DFT results

When a freestanding HfO2 membrane with (110) faces and 4 cation layers, derived from the tetragonal P42/nmc polymorph (top and bottom surfaces each with 2 H2O added per 26 Å², Miller indices of the 3.6 × 3.6 × 5.2 Å cell) is calculated with LDA on r2SCAN+rVV10 geometries (remark: not checked against measurements), the E − E_ref (ref.: bulk monoclinic P21/c with isolated H2O at 0 K) is -159.2 meV per cation and the total energy of the corresponding bulk phase relative to the bulk m-phase (P21/c) is 114.6 meV per cation.
When a freestanding Hf0.5Zr0.5O2 membrane with (101) faces and 2 cation layers, derived from the tetragonal P42/nmc polymorph (indices in the a, b, c = 3.6, 3.6, 5.2 Å setting, Hf/Zr alternating plane by plane, after adsorption of 4 H2O per side per 45 Å² cell) is calculated with r2SCAN on r2SCAN+rVV10 geometries (remark: not checked against measurements), the E − E_ref (ref.: bulk monoclinic P21/c with isolated H2O at 0 K) is -135.2 meV per cation and the total energy of the corresponding bulk phase relative to the bulk m-phase (P21/c) is 114.1 meV per cation.